Simulation summary

formula  symmetry  functional  remark  result
MoMn4Ir  F-43m  r2SCAN  -  maximum integrated spin magnetization within an atomic sphere 2.39 μ_B; average spin splitting in the highest 1 eV of occupied states 0.161 eV; average spin splitting in the lowest 1 eV of unoccupied states 0.18 eV; maximum current spin polarization 14 %; energy by which the best altermagnetic configuration is favored over the best non-altermagnetic one 17 meV per magnetic atom
BaPaS₃  Pnma  r2SCAN+rVV10  -  net magnetization 0.00 μB per atom
Rb₄BaMn₃F₁₂  Im3̄m  r2SCAN+U  -  ηQ(Mn) 0.00; absolute value of eQV_zz/h at the manganese nucleus 47.9 MHz; highest pure quadrupole resonance frequency of manganese 14.4 MHz
Tl2PbThS4  P2/m  r2SCAN+rVV10  -  ΔHf -1.19 eV/atom
MnGaSe₃  Cmc2₁  HSE06  -  calculated energy gap for one spin direction 2.28 eV
MgHfZr₂C  P4/mmm  r2SCAN  -  C_abs/V of a small sphere in water (400–700 nm) 14 μm²/μm³; C_abs/V of a small sphere in water (700–1350 nm) 5.0 μm²/μm³
Sc2NiPdGa4  Amm2  r2SCAN  -  V/N 16.1 Å^3/atom
BaPdIn  C2/m  r2SCAN  metallic, and in good metals electrons carry most of the heat  bulk-to-shear modulus ratio 2.00; vl 2.83 km s⁻¹; speed of sound (transverse waves) 1.55 km s⁻¹; Debye velocity 1.73 km s⁻¹; TD 167 K; κph,min 0.35 W/(m·K)